First-principles data

YSc3AlN5 (Imm2); PBEsol (remark: doubtful: the cell and its end members may not have kept one structure); energy of mixing from YSc4N5 and YAl4N5 in the Immm structure: 57.76 meV/atom
YSc$_{2}$Al$_{2}$N$_{5}$ (No. 71); SevenNet-l3i5+D3(BJ) (machine-learned potential) (remark: doubtful: the cell and its end members may not have kept one structure); energy of mixing from YSc4N5 and YAl4N5 in the Immm structure: 114.3 meV/atom